Ti3Ir4In (#123), Hg_In center, substitution level 1/4 / MS1 (remark: doubtful: it includes the strain energy of another functional's geometry) / substitution energy E_sub 0.88 eV
Pt3Ag2 (P-3m1), (0001) surface, 11.8 Å film / SOGGA / average DOS within approximately ±0.2 eV of the Fermi level 0.698 states/eV per atom
(010) Pd2NiTe2 surface (#72), 16.9-Å-thick slab / DFT-PBEsol / workfunction 4.52 eV
ordered PbS0.75Se0.25 (#11) / DFT-PBEsol / calculated smallest valence-to-conduction band gap at the same k-point 0.179 eV
Y3ScGeBiTe2 (#6) / DFT (r2SCAN) / transverse elastic wave velocity in the polycrystal 2.521 km/s / Debye temperature (elastic) 273.4 K
SnSi5CGe5 (Cm) / r2SCAN+SOC / average DOS within approximately ±0.4 eV of the Fermi level 0.078 states/eV per atom
(10-10) CoAg surface (#164), 9.3-Å-thick slab / hybrid DFT (HSE06) / average DOS within approximately ±0.2 eV of the Fermi level 0.302 states/eV per atom / spin polarization near E_F -23.11 % / largest atomic spin magnetic moment 2.127 Bohr magnetons
K2Pd3Te4 (#69) / hybrid DFT (HSE06) / a 6.705 Å / b lattice parameter 11.89 Å / c-axis length 14.03 Å / theoretical density 5.391 g cm⁻³ / ⟨d_NN⟩ 2.888 Å / minimum interatomic distance 2.617 Å
CuMnSnSe4 (Imma), neutral Cu vacancy, 28-atom cell / DFT-PBEsol / average DOS within approximately ±0.4 eV of the Fermi level 0.391 states/eV per atom / spin polarization near E_F -14.06 % / net spin magnetization integrated over the cell 11.05 Bohr magnetons / largest atomic spin magnetic moment 3.043 Bohr magnetons
TlMnAsI6 (#149) / DFT (r2SCAN) (remark: doubtful: it includes the strain energy of another functional's geometry) / formation energy -0.66 eV per atom
InAl2GaAs2Sb2 (#8) / DFT-PBEsol / directionally averaged hole effective mass (harmonic mean) 0.131 mₑ / Hill shear modulus 29.72 GPa / Young's modulus E in the Hill approximation 75.97 GPa / max. Γ phonon freq. (computed cell) 327.5 1/cm / InAl3As2Sb2–InGa3As2Sb2 mixing energy (Cm endmembers as reference) -7.593 meV/atom / Poisson's ratio (Voigt–Reuss–Hill average) 0.278
PbSnSe2 (#2) / DFT-PBEsol / a 4.250 Å / b lattice parameter 7.374 Å / c-axis length 11.24 Å
Nb4SnAuC2 (#12) / optPBE-vdW (remark: doubtful: it includes the strain energy of another functional's geometry) / formation energy -0.52 eV per atom
In2Al4PAs5 (#8), S_As center (site 3 of 5), substitution level 1/15 / DFT (r2SCAN) / a 13.57 Å / b lattice parameter 4.062 Å / c-axis length 11.54 Å / mean distance between the dopant and its 4 nearest neighbours 2.544 Å / relative change in volume per atom -0.588 %
Ni2AgCuAl6 (P3m1), neutral Al vacancy (next to 1 Ag, 6 Al and 4 Ni), 40-atom cell, from the pure elements / DFT (LDA) (remark: doubtful: it includes the strain energy of another functional's geometry) / defect formation enthalpy ΔH_f 2.20 eV
(101) ScZr4Cu surface (#123), 12.3-Å-thick slab / DFT (LDA) (remark: doubtful: it includes the strain energy of another functional's geometry) / surface energy σ 1.91 J/m²
Zr2Ni12Si7 (#147), Sb_Si center (6-fold site), substitution level 1/14 / DFT (r2SCAN) / a 9.204 Å / c-axis length 3.565 Å / mean distance between the dopant and its 6 nearest neighbours 2.450 Å / relative change in volume per atom 1.902 %
(110) Ra2PbTeO6 surface (#225), 12.3-Å-thick slab / MS-B86bl / calculated smallest valence-to-conduction band gap at the same k-point 2.266 eV
CuAu2Te4 (C2/m), (110) surface, 7.9 Å film / hybrid DFT (HSE06) / calculated band-gap energy 0.00 eV
Pt3TeS3Se2 (#156) / r2SCAN+rVV10+SOC / average DOS within approximately ±0.4 eV of the Fermi level 0.193 states/eV per atom
ZrTaCo3Ni (#160) / RPA@PBEsol (remark: doubtful: it includes the strain energy of another functional's geometry) / formation energy -0.21 eV per atom
(010) GdRu2B2 surface (#70), 6.7-Å-thick slab / PET-OMat-S (machine-learned potential) / surface energy σ 2.34 J/m²
(101) Hf2NiZnN surface (#129), 13.0-Å-thick slab / DFT (r2SCAN) / surface energy σ 1.90 J/m²
RuGaF6 (#148), neutral Li_i center, supercell of 32 atoms / hybrid DFT (HSE06) (remark: doubtful) / calculated widest band gap in the vicinity of the Fermi level 1.334 eV
Sr2Ir2O7 (#227), neutral Va_Sr center, 44 atoms per supercell, pure elements as reference / DFT (r2SCAN) / defect formation enthalpy ΔH_f 8.43 eV
Mg2GeSiN4 (#31), Bi_Si center, substitution level 1/4 / hybrid DFT (HSE06) (remark: doubtful) / calculated widest band gap in the vicinity of the Fermi level 1.221 eV
WPt6Au (#123), neutral W_Au center, supercell of 32 atoms / hybrid DFT (HSE06) / average DOS within approximately ±0.4 eV of the Fermi level 0.463 states/eV per atom
Sn4Hf3ZrS12 (#6) / DFT (r2SCAN) / formation energy -1.31 eV per atom
(001) Ba4In2O surface (#141), 7.6-Å-thick slab / DFT (r2SCAN) / workfunction 2.46 eV
BaLaAl2O6 (#225) / optB86b-vdW / average DOS within approximately ±0.4 eV of the Fermi level 0.633 states/eV per atom
Ba2Sn3S8 (#12), Se_S center (site 2 of 3), substitution level 1/16 / DFT-PBEsol / substitution energy E_sub 0.18 eV
PtSi2 (Pnnm), Ir substituting for Pt, 1 in 8 / optB88-vdW / average DOS within approximately ±0.4 eV of the Fermi level 0.340 states/eV per atom